W2NbS4Se2 [Cm], sheet, 2 layers / PBE+D3(BJ) (remark: doubtful) / N(EF): 0.453 states/eV per atom